Calculated properties

[DFT-r2SCAN] Na3AuO2 (No. 69): r2SCAN electronic dielectric constant = 3.35
[DFT-r2SCAN] Ba2CaF6 (No. 189): r2SCAN electronic dielectric constant = 2.47
[DFT-r2SCAN] Ba2SrPb2O7 (No. 36): r2SCAN electronic dielectric constant = 5.07
[DFT-r2SCAN] TlInI2 (No. 38): r2SCAN electronic dielectric constant = 7.52
[DFT-r2SCAN] SrLaZnTaO6 (No. 216): r2SCAN electronic dielectric constant = 4.61
[DFT-r2SCAN] KAlICl3 (No. 14): r2SCAN electronic dielectric constant = 2.53
[DFT-r2SCAN] LuAsO3 (No. 148): r2SCAN electronic dielectric constant = 3.68
[DFT-r2SCAN] Pb2AlTaO6 (No. 225): r2SCAN electronic dielectric constant = 5.88
[DFT-r2SCAN] ThZrO4 (No. 115): r2SCAN electronic dielectric constant = 5.00
[DFT-r2SCAN] Cu2ZnB2S5 (No. 1): r2SCAN electronic dielectric constant = 7.37
[DFT-r2SCAN] Na2PbP4O12 (No. 140): r2SCAN electronic dielectric constant = 2.70
[DFT-r2SCAN] LaSeBr (No. 61): r2SCAN electronic dielectric constant = 5.29